DFT results

Within DFT (r2SCAN), Se53Ge29Sb18 glass (remark: a learned potential made the glass) is found to have a dielectric constant κ (static) of 19.2. amorphous Ge16As11Se73 was studied in DFT (r2SCAN) (remark: a learned potential made the glass), where its dielectric constant κ (static) equals 8.88. Within r2SCAN with HSE06's shift, amorphous Si23Ge16Sb10Te51 (remark: a learned potential made the glass; this method failed a lab check: Tauc gap, between like materials) is found to have a calculated Tauc optical gap of 0.769 eV. amorphous Si65Al35 oxynitride with 53% N was studied in DFT (r2SCAN) (remark: a learned potential made the glass), where its dielectric constant κ (static) equals 8.01. amorphous Sn72Si17W11 oxide was studied in r2SCAN+rVV10 (remark: a learned potential made the glass), where its gravimetric density equals 5.895 g/cc, its modulus of elasticity in tension equals 103 GPa, its avg. CN of cations equals 5.48, its bond length averaged over all bonds equals 1.991 Å and its energy of formation equals -1.97 eV per atom. Si0.51Al0.38Ca0.11OxNy glass (N/(N+O) = 0.41) was studied in r2SCAN with HSE06's shift (remark: a learned potential made the glass), where its calculated Tauc optical gap equals 5.27 eV and its refractive index at 633 nm equals 1.793. Within r2SCAN+rVV10, Y2O3-HfO2-Al2O3 glass (24.6 mol% HfO2 and 10.5 mol% Al2O3, balance Y2O3) (remark: a learned potential made the glass) is found to have a gravimetric density of 5.652 g/cc, a modulus of elasticity in tension of 126 GPa, an avg. CN of cations of 6.10, a bond length averaged over all bonds of 2.224 Å and an energy of formation of -3.76 eV per atom. Within hybrid DFT (HSE06), amorphous Si87Ti7Mg6 oxide (remark: a learned potential made the glass) is found to have a calculated band gap (tail states included) of 4.74 eV. Within r2SCAN with HSE06's shift, Zn0.8In0.1Sn0.1O1.15 glass (remark: a learned potential made the glass) is found to have a refractive index at 633 nm of 2.103. Zr0.45Hf0.34Y0.21OxNy glass (N/(N+O) = 0.08) was studied in r2SCAN with HSE06's shift (remark: a learned potential made the glass), where its calculated Tauc optical gap equals 4.28 eV and its refractive index at 633 nm equals 2.186. Within r2SCAN+rVV10, HfO2-Nb2O5-Ta2O5 glass (24.3 mol% Nb2O5 and 7.2 mol% Ta2O5, balance HfO2) (remark: a learned potential made the glass) is found to have a gravimetric density of 7.012 g/cc, a modulus of elasticity in tension of 101 GPa, an avg. CN of cations of 6.07, a bond length averaged over all bonds of 2.044 Å and an energy of formation of -3.28 eV per atom. Si0.89Sr0.11OxNy glass (N/(N+O) = 0.33) was studied in DFT (r2SCAN) (remark: a learned potential made the glass), where its dielectric constant κ (static) equals 6.44. Within r2SCAN+rVV10, Hf0.67Si0.33O2 glass (remark: a learned potential made the glass) is found to have a gravimetric density of 6.951 g/cc, a modulus of elasticity in tension of 102 GPa, an avg. CN of cations of 5.39, a bond length averaged over all bonds of 1.982 Å and an energy of formation of -3.44 eV per atom. Within r2SCAN+rVV10, In2O3-SnO2-Ga2O3-SiO2 glass (33.1 mol% In2O3, 17.3 mol% Ga2O3 and 9 mol% SiO2, balance SnO2) (remark: a learned potential made the glass) is found to have a gravimetric density of 6.180 g/cc, a modulus of elasticity in tension of 112 GPa, an avg. CN of cations of 5.37, a bond length averaged over all bonds of 2.052 Å and an energy of formation of -1.90 eV per atom. Within a learned potential, Te45.6As28Se14.4Ge12 glass is found to have a specific mass of 5.011 g/cc, a number density of 30.40 atoms/nm³ and a mean coordination number ⟨r⟩ of 2.601. Si0.66Ba0.18Al0.16OxNy glass (N/(N+O) = 0.59) was studied in DFT (r2SCAN) (remark: a learned potential made the glass), where its dielectric constant κ (static) equals 9.74. Within a learned potential, amorphous Si69Ta31 oxynitride with 36% N is found to have a specific mass of 4.385 g/cc, a number density of 72.21 atoms/nm³ and a cation coordination number (average) of 4.333. Within a learned potential, Se69.4Ge10Te8.6As6Ga6 glass is found to have a specific mass of 4.336 g/cc, a number density of 31.96 atoms/nm³ and a mean coordination number ⟨r⟩ of 2.41. Within DFT (r2SCAN), amorphous Nb50Ta50 oxide (remark: a learned potential made the glass) is found to have a dielectric constant κ (static) of 23.4. Si0.78Y0.09Ca0.07Sr0.06OxNy glass (N/(N+O) = 0.17) was studied in DFT (r2SCAN) (remark: a learned potential made the glass), where its dielectric constant κ (static) equals 7.11. Within DFT (r2SCAN), amorphous Fe77P23 (remark: a learned potential made the glass) is found to have a gravimetric density of 7.061 g/cc, a mean coordination of 12.2, a bond length averaged over all bonds of 2.559 Å and an energy of formation of -0.135 eV per atom. amorphous Ge22Te69S9 was studied in r2SCAN with HSE06's shift (remark: a learned potential made the glass; this method failed a lab check: Tauc gap, between like materials), where its calculated Tauc optical gap equals 0.687 eV. Within DFT (r2SCAN), Te37Si27Ge25P11 glass (remark: a learned potential made the glass) is found to have a dielectric constant κ (static) of 22.3. Al0.54Hf0.46OxNy glass (N/(N+O) = 0.25) was studied in DFT (r2SCAN) (remark: a learned potential made the glass), where its dielectric constant κ (static) equals 14.6.